Calculated properties

## KCo2Hg9 (space group P6/mmm)
GGA-PBEsol results
remark: doubtful: it relaxed to a cell whose proportions differ from the given one's by over 8%
total magnetic moment per atom: 0.17 μB per atom